Computed values

Compound  Space group  Theory  Result
Ta4NbW4  I4/mmm  r2SCAN meta-GGA  PDOS(EF) of tantalum 5d orbitals per eV per atom of Ta 0.74; PDOS(EF) of niobium 4d orbitals per eV per atom of Nb 1.14; PDOS(EF) of tungsten 5d orbitals per eV per atom of W 0.57
TiTaP2  P-3m1  r2SCAN meta-GGA  PDOS(EF) of titanium 3d orbitals per eV per atom of Ti 1.37; PDOS(EF) of tantalum 5d orbitals per eV per atom of Ta 0.96; PDOS(EF) of phosphorus 3p orbitals per eV per atom of P 0.073
Ba2Au6ZnGa  R-3m  r2SCAN meta-GGA  PDOS(EF) of barium 5d orbitals per eV per atom of Ba 0.56; PDOS(EF) of gold 5d orbitals per eV per atom of Au 0.064; PDOS(EF) of zinc 3d orbitals per eV per atom of Zn 0.012; PDOS(EF) of gallium 4s orbitals per eV per atom of Ga 0.13; PDOS(EF) of gallium 4p orbitals per eV per atom of Ga 0.34
BaBi2  P2_1/m  r2SCAN+rVV10  PDOS(EF) of barium 5d orbitals per eV per atom of Ba 0.057; PDOS(EF) of bismuth 6s orbitals per eV per atom of Bi 0.009; PDOS(EF) of bismuth 6p orbitals per eV per atom of Bi 0.13
Ca2PtAlO6  P2_1/c  r2SCAN meta-GGA  PDOS(EF) of calcium 3d orbitals per eV per atom of Ca 0.049; PDOS(EF) of platinum 5d orbitals per eV per atom of Pt 1.34; PDOS(EF) of aluminum 3p orbitals per eV per atom of Al 0.010; PDOS(EF) of oxygen 2p orbitals per eV per atom of O 0.46
CrRu  Cmmm  r2SCAN meta-GGA  PDOS(EF) of chromium 3d orbitals per eV per atom of Cr 0.73; PDOS(EF) of ruthenium 4d orbitals per eV per atom of Ru 0.61
AgAsSe  P21  r2SCAN meta-GGA  PDOS(EF) of silver 4d orbitals per eV per atom of Ag 0.002; PDOS(EF) of arsenic 4s orbitals per eV per atom of As 0.003; PDOS(EF) of arsenic 4p orbitals per eV per atom of As 0.027; PDOS(EF) of selenium 4p orbitals per eV per atom of Se 0.014
Sr2Cu3GaAl4  P-4m2  r2SCAN meta-GGA  PDOS(EF) of strontium 4d orbitals per eV per atom of Sr 0.54; PDOS(EF) of copper 3d orbitals per eV per atom of Cu 0.099; PDOS(EF) of gallium 4s orbitals per eV per atom of Ga 0.042; PDOS(EF) of gallium 4p orbitals per eV per atom of Ga 0.26; PDOS(EF) of aluminum 3p orbitals per eV per atom of Al 0.49
Mg4In5  I4/mmm  r2SCAN meta-GGA  PDOS(EF) of indium 5s orbitals per eV per atom of In 0.097; PDOS(EF) of indium 5p orbitals per eV per atom of In 0.30
HfRh4Zn2Ge  P4/mmm  r2SCAN meta-GGA  PDOS(EF) of hafnium 5d orbitals per eV per atom of Hf 0.15; PDOS(EF) of rhodium 4d orbitals per eV per atom of Rh 0.21; PDOS(EF) of zinc 3d orbitals per eV per atom of Zn 0.004; PDOS(EF) of germanium 4s orbitals per eV per atom of Ge 0.065; PDOS(EF) of germanium 4p orbitals per eV per atom of Ge 0.15
Lu3Ru2Cu  P4/mmm  r2SCAN meta-GGA  PDOS(EF) of lutetium 5d orbitals per eV per atom of Lu 0.49; PDOS(EF) of lutetium 4f orbitals per eV per atom of Lu 0.005; PDOS(EF) of ruthenium 4d orbitals per eV per atom of Ru 0.43; PDOS(EF) of copper 3d orbitals per eV per atom of Cu 0.11
Nb2RhPd  P4/mmm  r2SCAN meta-GGA  PDOS(EF) of niobium 4d orbitals per eV per atom of Nb 1.07; PDOS(EF) of rhodium 4d orbitals per eV per atom of Rh 0.49; PDOS(EF) of palladium 4d orbitals per eV per atom of Pd 0.32
Cs3Mo6O2(PO4)2(P2O7)4  P-1  r2SCAN+U  PDOS(EF) of molybdenum 4d orbitals per eV per atom of Mo 0.37; PDOS(EF) of phosphorus 3p orbitals per eV per atom of P 0.007; PDOS(EF) of oxygen 2p orbitals per eV per atom of O 0.035
Ag4In  Fdd2  r2SCAN meta-GGA  PDOS(EF) of silver 4d orbitals per eV per atom of Ag 0.038; PDOS(EF) of indium 5s orbitals per eV per atom of In 0.079; PDOS(EF) of indium 5p orbitals per eV per atom of In 0.53
Li2CaAl2Ge2  R-3m  r2SCAN meta-GGA  PDOS(EF) of calcium 3d orbitals per eV per atom of Ca 0.23; PDOS(EF) of aluminum 3p orbitals per eV per atom of Al 0.076; PDOS(EF) of germanium 4s orbitals per eV per atom of Ge 0.025; PDOS(EF) of germanium 4p orbitals per eV per atom of Ge 0.085
ErAu2  I4/mmm  r2SCAN meta-GGA  PDOS(EF) of erbium 5d orbitals per eV per atom of Er 0.50; PDOS(EF) of gold 5d orbitals per eV per atom of Au 0.031
Tm2Ni3B6  Cmmm  r2SCAN meta-GGA  PDOS(EF) of thulium 5d orbitals per eV per atom of Tm 0.42; PDOS(EF) of nickel 3d orbitals per eV per atom of Ni 0.52; PDOS(EF) of boron 2p orbitals per eV per atom of B 0.17
ZrCoSn  F-43m  r2SCAN meta-GGA  PDOS(EF) of zirconium 4d orbitals per eV per atom of Zr 0.94; PDOS(EF) of cobalt 3d orbitals per eV per atom of Co 1.43; PDOS(EF) of tin 5s orbitals per eV per atom of Sn 0.015; PDOS(EF) of tin 5p orbitals per eV per atom of Sn 0.41
V3PtBe8  P3m1  r2SCAN meta-GGA  PDOS(EF) of vanadium 3d orbitals per eV per atom of V 0.89; PDOS(EF) of platinum 5d orbitals per eV per atom of Pt 0.27
Cu15Al4Si  P4/mmm  r2SCAN meta-GGA  PDOS(EF) of copper 3d orbitals per eV per atom of Cu 0.084; PDOS(EF) of aluminum 3p orbitals per eV per atom of Al 0.47; PDOS(EF) of silicon 3p orbitals per eV per atom of Si 0.46
ordered Ba0.5Ca0.5MgAg2  R-3m  r2SCAN meta-GGA  PDOS(EF) of barium 5d orbitals per eV per atom of Ba 0.86; PDOS(EF) of calcium 3d orbitals per eV per atom of Ca 0.45; PDOS(EF) of silver 4d orbitals per eV per atom of Ag 0.027
Ti4Zn3Al  Pmmm  r2SCAN meta-GGA  PDOS(EF) of titanium 3d orbitals per eV per atom of Ti 0.73; PDOS(EF) of zinc 3d orbitals per eV per atom of Zn 0.013; PDOS(EF) of aluminum 3p orbitals per eV per atom of Al 0.21
CrCo5  C2/m  r2SCAN meta-GGA  PDOS(EF) of chromium 3d orbitals per eV per atom of Cr 0.93; PDOS(EF) of cobalt 3d orbitals per eV per atom of Co 0.88
Ba3Au4Ge2  C2/m  r2SCAN meta-GGA  PDOS(EF) of barium 5d orbitals per eV per atom of Ba 0.39; PDOS(EF) of gold 5d orbitals per eV per atom of Au 0.12; PDOS(EF) of germanium 4s orbitals per eV per atom of Ge 0.036; PDOS(EF) of germanium 4p orbitals per eV per atom of Ge 1.22